Simulation summary

HSE06 on r2SCAN+rVV10 geometries gives cation-codoped polar orthorhombic HfO2 containing Lu (12.5% of cation sites) and Nb (12.5% of cation sites) (stress-free, one quasi-random Hf24Lu4Nb4O64 cell, lowest unconstrained path found for polarization reversal in 32 formula units) (remark: not checked against measurements) an energy barrier for polarization reversal of 36.5 meV per formula unit.

harmonic transition-state theory on rev-vdW-DF2 gives the reaction SiBr2(CH3)2* → SiBr(CH3)2* + Br* on Mo(110) (remark: this method missed its lab check on barriers; the barrier may be too low, as DFT didn't follow the whole path) a lg(k_fwd/s⁻¹) at 200 °C of 11.0, a lg(k_fwd/s⁻¹) at 300 °C of 11.3, a lg(k_fwd/s⁻¹) at 400 °C of 11.4, a log10 of the reverse rate coefficient in s⁻¹ per surface site at 300 °C, for unit coverages of the reacting species of 8.3 and a log10 γ at 300 °C, γ = reaction probability per gas-surface collision of 0.0.

ωB97M-V/C-PCM//B3LYP-D4 gives the aqueous oxidation of the Si-Ge bond of Si(GeH3)(OH)2-GeH3 (a cluster model of SiGe) by HO2⁻ (3 further explicit waters, etchant at 1 mol/L, multistep oxidation) (remark: this method missed its lab check; the change with temperature is unreliable; ωB97M-V's barriers for Ge and SiGe are far above those from measured etch rates) a log₁₀(k_TST/s⁻¹) per bond (80 °C, [etchant] = 1 M) of 7.2.

ωB97M(2)//PBE0-D3(BJ) gives the gas-phase reaction Rh(CH2CHCH2)3 → RhH(CH2CHCH2)2 + CH2CCH2 (remark: not checked against measurements) a heat of reaction, ΔH, at 298 K of 208.2 kJ mol⁻¹.

HSE06 on r2SCAN geometries gives an O atom (bonded to 2 Ga and 1 Zn; to 1 In, 2 Ga and 1 Zn without the defect; 3.92 Å from the defect) at interstitial H (charge +1; as a hydroxyl; nearest metals Ga at 2.4 Å, Ga at 2.5 Å, Zn at 2.7 Å, Ga at 3.0 Å and Ga at 3.1 Å) in amorphous-phase InGaZnO4 (remark: such values missed their lab check; a learned potential made the glass) a nuclear quadrupole coupling constant C_Q of ¹⁷O of 4.84 MHz.

DFT-PBEsol predicts that Si-doped antipolar orthorhombic Pbca HfO2 with 6.25% of the cation sites occupied by Si (clamped to the polar phase's (001) plane at +1% biaxial strain, in its own lowest orientation, one quasi-random Hf30Si2O64 cell) (remark: not checked against measurements; the polar phase is strongly distorted) has an energy difference from the polar Pca2_1 film, E − E_film(Pca2_1) of 31.0 meV per formula unit.

ωB97M-V/SMD//B3LYP-D4 gives aqueous-phase Ge–N bond scission by F⁻ in the model cluster Ge(OH)3-NHGe(OH)3 for the oxidised surface of germanium nitride (3 further explicit waters, etchant at 1 mol/L, associative path) (remark: this method missed its lab check) an E_el(INT3, adduct) − E_el(separated reactants) of -62.4 kJ mol⁻¹, an electronic energy of the fourth saddle point (Ge–N dissociation step) relative to the separated-reactant asymptote of -47.4 kJ mol⁻¹ and a relative electronic energy of the product complex (separated reactants set to zero) of -100.2 kJ mol⁻¹.

DFT (LDA) predicts that La,Ce-codoped polar orthorhombic (Pca2_1) HfO2 with La on 12.5% and Ce on 6.25% of the cation sites and compensating vacancies on 3.12% of the O sites (stress-free, one quasi-random Hf26La4Ce2O62 cell, single domain, axis 1 the long one and 3 along the polarization as counted from fluorite) (remark: not checked against measurements; the polar phase is strongly distorted) has a d33 piezoelectric coefficient of -1.7 pm/V, a d31 piezoelectric coefficient of 1.0 pm/V, a d32 piezoelectric coefficient of -1.1 pm/V, a d15 piezoelectric coefficient of 4.7 pm/V, a d24 piezoelectric coefficient of 7.6 pm/V and an effective d33,f of a film clamped by its substrate, along c of -1.78 pm/V.

PBE0-D3(BJ)/SMD//B3LYP-D4 gives the aqueous Si-Si bond oxidation reaction Si(SiH3)2(OH)-SiH3 + H2SO5 (cluster model of silicon) (3 further explicit waters, etchant at 1 mol/L, its parts already together, multistep oxidation) (remark: this method missed its lab check) a Gibbs free energy of the reactant complex relative to the separated reactants at 25 °C of 10.2 kJ mol⁻¹, a ΔG_TS1 referenced to the separate reactants (Si–O bond making and H transfer, T = 25 °C) of 77.4 kJ mol⁻¹, a ΔG(separated reactants → intermediate adduct) at 25 °C of 75.0 kJ mol⁻¹, a relative Gibbs energy of TS2 at 25 °C (forming Si-O, breaking Si-Si and O-O, transferring H, separated reactants = 0) of 85.3 kJ mol⁻¹ and a ΔG of the product complex vs. separated reactants (25 °C) of -488.5 kJ mol⁻¹.

rev-vdW-DF2 gives the band of the bend of OH bonded to Si (the 3rd highest in wavenumber of 3 such; one mode per cell) at the reacting site after the step O-H* + SiMe2(NMe2)2 → O-SiMe(NMe2)2* + CH4 on α-cristobalite SiO2(101) with a single-silanol density of 4.9 nm⁻² (1.6 nm² cell) (remark: such values missed their lab check in r2SCAN+rVV10; the product may have lower forms; less sure, as it couples to atoms that were held) a harmonic frequency ω of 902 cm^-1.

PBE0-D3(BJ)//ωB97X-D3(BJ) predicts that the gas-phase ion-pair formation e⁻ + TiCl2(OH)2 → TiCl2(OH)⁺ + OH⁻ + e⁻ (remark: not checked against measurements) has a thermochemical threshold at 0 K of 11.19 eV.

DFT-r2SCAN gives a Ga atom (bonded to 4 O; to 5 O without the defect; 3.69 Å from the defect) at an O vacancy holding one H (charge -1; as H on metal; the missing O was bonded to 2 Ga and 2 Zn; nearest metals Ga at 1.4 Å, Ga at 1.7 Å, Ga at 2.1 Å, Ga at 3.0 Å and Ga at 3.6 Å) in amorphous Ga-Zn mixed oxide with a molar Ga-to-Zn ratio of 5:1 (remark: not checked against measurements; a learned potential made the glass; metals trap two of the electrons, and in HSE06 such forms are almost never as stable as charge +1; without the cell's charged background, about 0.2 eV higher per unit of positive charge; with the core hole its sign may differ) a Ga 1s binding energy shift in the initial-state approximation, relative to the Ga mean in the pristine film of 0.42 eV and an initial-state Ga 1s core-level shift (CLS) from the same atom's binding energy in the pristine structure of 0.23 eV.

r2SCAN ΔSCF on r2SCAN+rVV10 geometries gives a Si atom (in C3H8Si; bonded to 3 C, and to N of the surface) of reacted SiMe3Cl (split into C3H8Si (on N and Si), H (on N) and Cl (on Si)) on bare β-Si3N4(0001) (coverage 0.67 per nm²) (remark: not checked against measurements; the surface is metastable, as it has a lower form; other products may be lower) a shift of the silicon 2p3/2 binding energy from that of silicon bonded to 3 C and one Cl in trimethylsilyl chloride vapour of -0.79 eV, an initial-state part of the Si 2p3/2 shift (relative to Si bonded to 3 C and Cl in gaseous SiMe3Cl) of 0.47 eV and a final-state (screening) part of the Si 2p3/2 shift (relative to Si bonded to 3 C and Cl in gaseous SiMe3Cl) of -1.26 eV.

r2SCAN+rVV10//rev-vdW-DF2 predicts that dissociation of adsorbed SiFN(CH3)2 into adsorbed SiN(CH3)2 and an adsorbed F atom on Si-terminated MnP-type RhSi(011) (axes b < a < c) (remark: not checked against measurements) has a reaction energy with each species adsorbed separately of 0.52 eV.

DFT-r2SCAN predicts that F on O's site next to interstitial H in cubic Sc2O3 (Ia-3) (in its lowest form at each charge) (remark: the pair may not be bound; not checked against measurements) has a trap level E_t − E_v (2+/0) of 2.67 eV, a rate of change with pressure of E_T − E_V for the (+2/0) level of -1 meV/GPa and a pressure dependence of the (+2/0) level depth below E_C, d(E_C − E_T)/dP of 9 meV/GPa.

DFT-r2SCAN predicts that TaN (tantalum mononitride) (P-6m2) (WC-type structure, in compression along [0001], other stresses relaxed) has an elastic strain energy per atom under a compressive strain of 0.8% of 1.8 meV atom⁻¹, an elastic strain energy per atom under a compressive strain of 2% of 11.4 meV atom⁻¹, an elastic strain energy per atom under a compressive strain of 4% of 47.2 meV atom⁻¹, an elastic strain energy per atom under a compressive strain of 6% of 110.4 meV atom⁻¹, an elastic strain energy per atom under a compressive strain of 8% of 204.6 meV atom⁻¹ and an elastic strain energy per atom under a compressive strain of 10% of 333.5 meV atom⁻¹.

LAK on r2SCAN geometries gives an O atom (bonded to 1 In, 2 Ga and 1 Zn; 2.38 Å from the defect) at an O vacancy holding one H (charge -1; as H on metal; the missing O was bonded to 2 In and 2 Ga; nearest metals Ga at 2.0 Å, In at 2.1 Å, In at 2.2 Å, Ga at 2.2 Å and In at 3.5 Å) in amorphous 3:2:1 indium-gallium-zinc oxide (remark: such values missed their lab check; a learned potential made the glass; metals trap two of the electrons, and in HSE06 such forms are almost never as stable as charge +1; the sign means little, as η is near 1) a nuclear quadrupole coupling constant C_Q of ¹⁷O of -2.18 MHz.

HSE06 on r2SCAN+rVV10 geometries gives wurtzite AlN with 41.7% Sc on the cation sublattice (stress-free, one quasi-random Al28Sc20N48 cell, uniform polarization reversal through the layered hexagonal structure) a theoretical electronic band gap (at the transition state) of 2.71 eV.

HSE06 at r2SCAN's lattice gives H_{i} in C (carbon) (Fd-3m) (charge +1, C1 but nearly C2 symmetry, local vibrational mode: the highest of 2, an asymmetric C-H-C stretch) (remark: rough, as the stretch pulls hard on its neighbours) a harmonic wavenumber for a supercell of 96 lattice sites with single-k-point sampling of 2868 cm^-1.

HSE06 + a hydrogenic model with r2SCAN's band mass gives Na_{i} in hexagonal cadmium(II) selenide (remark: a lower state may be missing; spin-orbit coupling matters here, and is left out; this method missed its lab check) a trap level E_t − E_v (+/0) of 1.57 eV and a trap depth E_c − E_t (+/0) of 0.02 eV.

DFT-r2SCAN predicts that wurtzite-type Al0.75Sc0.25N with magnesium substituted on 2.08% and zirconium on 2.08% of the cation sites (stress-free, one quasi-random Al34Sc12ZrMgN48 cell) (remark: not checked against measurements) has a lattice parameter a of 3.239 Å and a cell length c of 5.024 Å.

DFT-r2SCAN predicts that one H atom captured in an O vacancy in a-InGaZnO_x (In:Ga:Zn = 1:4:1) (charge 0, with H bonded to Ga at 1.60 Å, In at 2.06 Å, and 2.66 Å from the nearest O) (remark: a learned potential made the glass) has a Bader charge of H of -0.45 e.

ωB97M-V/SMD//B3LYP-D4 with no outer waters predicts that the aqueous conversion of [Cu(C4H4NO2)(H2O)] (linear, singlet, ligand bound by 1 amide N) to [Cu(C4H4NO2)(H2O)2] (T-shaped, singlet, ligand bound by 1 amide N) (balanced by liquid water; ligand, in any protonation state: succinimidate) (remark: not checked against measurements) has a ΔG°(25 °C) of 4.6 kJ mol⁻¹.

harmonic transition-state theory on optB88-vdW//rev-vdW-DF2 gives CH2C(CH2)C(CH2)CH2* → CH2C(CH)C(CH2)CH2* + H* on the Al-terminated RuAl(100) surface (remark: the same calculation in rev-vdW-DF2 missed its lab check on barriers) a lg(k_fwd/s⁻¹) at 200 °C of -5.6, a lg(k_fwd/s⁻¹) at 300 °C of -2.4, a lg(k_fwd/s⁻¹) at 400 °C of -0.1 and a log10 of the reverse rate coefficient in s⁻¹ per surface site at 300 °C, for unit coverages of the reacting species of 7.4.

r2SCAN+rVV10 predicts that a C atom (bonded to 2 H, C and Ga; one of 2 alike) of intact adsorbed GaEt3 on clean α-Al2O3(0001) surface (coverage 0.73 per nm²) (remark: at best metastable, as a reacted form is lower) has a bonded C–H distance of 1.09 Å, a length of the C–C bond of 1.54 Å, a bonded C–Ga distance of 1.99 Å and a vertical offset Δz from the highest non-H atom of the pre-adsorption surface of 2.7 Å.

r2SCAN molecular dynamics gives one impact of a neutral 25 eV Ar atom on clean Si0.5Ge0.5(100) with the p(2×2) buckled-dimer reconstruction (incident along the normal, aimed at a point 0.1 Å from the highest atom, which is Ge, on a line that passes 0.09 Å from Ge at the top and 1.84 Å from Ge 1.7 Å below the top, slab at 0 K, depths below the host's highest atom, negative above it) (remark: one trajectory, not a mean) an instantaneous depth of the bombarding particle 54.6 fs into the trajectory of -1.85 Å.

DFT-r2SCAN gives wurtzite Al0.67Sc0.33N with La on 8.33% of the cation sites ((0001) film at -1% biaxial strain, one quasi-random Al28Sc16La4N48 cell, uniform polarization reversal through the layered hexagonal structure) (remark: not checked against measurements) an energy barrier for polarization reversal of 374.8 meV per formula unit, a ΔE between final and initial polarization states, E_final − E_initial, with dopants kept on their original sites of 11.0 meV per formula unit and a P_sp (half the switching charge along c) of 110.5 μC/cm2.

r2SCAN-D4/SMD//B3LYP-D4 with 12 explicit outer waters gives the aqueous equilibrium [Hf(OH)4(H2O)2] + HF ⇌ [HfF(OH)3(H2O)3] (remark: not checked against measurements, and ωB97M-V/SMD's mean absolute error on binding constants is 1.8 log units) a log K at 25 °C of 7.3.

ωB97M-V/C-PCM//B3LYP-D4 gives the aqueous cleavage of the Ga-As bond of Ga(OH)2(H2O)-AsH2 (a cluster model of GaAs) by OH⁻ (4 further explicit waters, etchant at 1 mol/L, hydrolysis) (remark: this method missed its lab check; includes the metal's uptake of water; the metal may hold too few waters) a Gibbs free energy of the reactant complex relative to the separated reactants at 25 °C of -69.7 kJ mol⁻¹, a Gibbs energy of the intermediate relative to the separated reactants (with the bond broken and no new group other than water on the metal, 25 °C) of 2.6 kJ/mol, a Gibbs free energy of the second transition state (H transfer) relative to the separated reactants at 25 °C of 6.0 kJ mol⁻¹ and a ΔG of the product complex vs. separated reactants (25 °C) of -55.0 kJ mol⁻¹.

rev-vdW-DF2 gives CCC(CH2)CO on Ru(10-15) a net QTAIM charge on the adsorbate of -1.42 e, an adsorbate-induced work function change, one adsorbate per 1.35 nm² of 0.03 eV and a wavenumber of the stiffest harmonic adsorbate mode of 3070 cm^-1.

ωB97M-V/C-PCM//B3LYP-D4 with no outer waters predicts that the reaction [Ni(NO3)(H2O)5]⁺ + NO3⁻ ⇌ [Ni(NO3)2(H2O)4] + H2O in water (ligand, in any protonation state: nitrate) (remark: the same calculation in ωB97M-V/SMD missed its lab check) has a log10 of the stability constant at 25 °C of 1.7.

RPBE on rescaled r2SCAN geometries gives an unsupported (111) film with a thickness of 0.62 nm, made of Cu (copper) (Fm-3m) (3 atomic layers, with 9 F atoms/nm² adsorbed in an ordered layer on the top face) a Fermi-level DOS normalized per conductor atom of 0.314 states/(eV atom).